* CaHgO2 [P63/mmc, no. 194]: MACE-MPA-0 (machine-learned potential) lowest optical phonon at the zone centre (negative if imaginary) 21.38 cm⁻¹
* pyrite FeS2, under 5 GPa: DFT-PBEsol lowest optical phonon at the zone centre (negative if imaginary) 228.4 cm⁻¹, mean lattice thermal conductivity at 300 K 60.80 W/(m K), mean lattice thermal conductivity at 300 K with a single isotope of each element 66.37 W/(m K) [experiment: FeS2 (pyrite, Pa-3) at ambient pressure: thermal conductivity 38.9 W/(m K) (single crystal, 295 K)]
* OF2 [I41/amd], at 1 GPa: PET-OMat-S+D3(BJ) (machine-learned potential) lowest optical phonon at the zone centre (negative if imaginary) -27.36 cm⁻¹
* Au2SnSb [R3m, no. 160]: MACE-MPA-0 (machine-learned potential) lowest optical phonon at the zone centre (negative if imaginary) 50.86 cm⁻¹
* AgZn2GaSe4 [I-42m, no. 121], under uniaxial strain of -2.4% in the [110] direction: DFT-PBEsol lowest optical phonon at the zone centre (negative if imaginary) 44.08 cm⁻¹
* CdZrSeO6 [P312], on the lattice of CdTiSeO6: DFT-PBEsol lowest optical phonon at the zone centre (negative if imaginary) -102.0 cm⁻¹
* BaSrMgTe3 [Cmcm, no. 63]: DFT-PBEsol lowest optical phonon at the zone centre (negative if imaginary) 22.05 cm⁻¹, mean electronic relative permittivity 6.513, long-wavelength refractive index (mean over directions) 2.552
* CaReF6 [R-3, no. 148]: DFT-HSE06 lowest optical phonon at the zone centre (negative if imaginary) 38.40 cm⁻¹
* ZrPtAg [I4mm, no. 107]: HISS lowest optical phonon at the zone centre (negative if imaginary) 118.3 cm⁻¹
* YSc2AlN4 [R-3m, no. 166], (10-10) plane strained biaxially by -1.6%: PET-OMat-S (machine-learned potential) lowest optical phonon at the zone centre (negative if imaginary) 133.4 cm⁻¹
* Th2N2Se [P-3m1], -2% uniaxial strain along [1-100]: DFT-PBEsol lowest optical phonon at the zone centre (negative if imaginary) 99.53 cm⁻¹, mean electronic relative permittivity 8.387, long-wavelength refractive index (mean over directions) 2.896
* WC-type RuB, (11-20) plane strained biaxially by +2.4%: DFT-HSE06 lowest optical phonon at the zone centre (negative if imaginary) 496.5 cm⁻¹
* Pb2HfSnO6 [R3, no. 146]: MACE-MPA-0 (machine-learned potential) (remark: doubtful: it relaxed to a cell whose proportions differ from the given one's by over 8%) lowest optical phonon at the zone centre (negative if imaginary) 76.29 cm⁻¹
* Y2SnSe [R-3m, no. 166]: DFT-PBEsol lowest optical phonon at the zone centre (negative if imaginary) 122.0 cm⁻¹, resistivity from phonons at 300 K (in the basal plane) 45.21 μΩ cm, resistivity from phonons at 300 K (along c) 73.05 μΩ cm, electron-phonon coupling constant λ 0.313, electrons' mean free path at 300 K 6.894 nm
* B2ClBr5 [Pm], at 8 GPa: rVV10 lowest optical phonon at the zone centre (negative if imaginary) 64.91 cm⁻¹
* LiGaSSe [I212121, no. 24]: DFT-r2SCAN lowest optical phonon at the zone centre (negative if imaginary) 90.75 cm⁻¹